crystal	symmetry	system	theory	remark	result
orthorhombic ReWMoNbSe$_8$	#25	-	TM	-	density of states within about 0.4 eV of the Fermi level 0.426 states/eV per atom
cubic La$_2$SbSe	#227	+2.4% biaxial strain in the (001) plane	OFR2	doubtful: differences from other cells or methods may come from unequal k-meshes, smearings or other settings	density of states within about 0.4 eV of the Fermi level 0.518 states/eV per atom
orthorhombic AuCu$_5$Co$_4$Hf$_6$	#38	at 4 GPa	PBEsol	-	density of states within about 0.4 eV of the Fermi level 0.722 states/eV per atom
La4CoBi2	P21/m	-	HSE06	-	density of states within about 0.4 eV of the Fermi level 0.590 states/eV per atom; energy relative to the I4/mmm structure 54.25 meV/atom
hexagonal NbHf$_3$Se$_8$	#187	-	LDA	-	density of states within about 0.4 eV of the Fermi level 0.463 states/eV per atom
4H(b)-TaSe$_2$	-	+2.4% biaxial strain in the (10-10) plane	TM	-	density of states within about 0.4 eV of the Fermi level 0.556 states/eV per atom
TiCo2CuAlGa	Pmm2, orthorhombic	Pmm2 order with 50% unlike pairs	revTPSS	-	density of states within about 0.4 eV of the Fermi level 0.584 states/eV per atom
orthorhombic Al$_4$Ir$_3$Co$_2$	#47	spins up-up-down	r2SCAN	-	density of states within about 0.4 eV of the Fermi level 0.521 states/eV per atom; spin polarisation near the Fermi level -13.12 %; largest spin moment on one atom 2.214 μB
monoclinic ordered FeCoSi$_{0.25}$Ge$_{0.75}$	#6	-	HSE06	-	density of states within about 0.4 eV of the Fermi level 0.306 states/eV per atom; spin polarisation near the Fermi level -24.00 %; largest spin moment on one atom 3.071 μB
orthorhombic ordered Ti$_2$IrSi$_{1.5}$Ge$_{0.5}$	#38	-	PBEsol	-	density of states within about 0.4 eV of the Fermi level 0.563 states/eV per atom
monoclinic ReTa$_4$Te$_{10}$	#8	-	PBEsol	-	density of states within about 0.4 eV of the Fermi level 0.520 states/eV per atom
trigonal CrTa$_2$Ge$_3$C$_6$	#156	on the lattice of Ta2TiGe3C6	LDA	-	density of states within about 0.4 eV of the Fermi level 0.392 states/eV per atom; spin polarisation near the Fermi level 19.27 %; largest spin moment on one atom 1.817 μB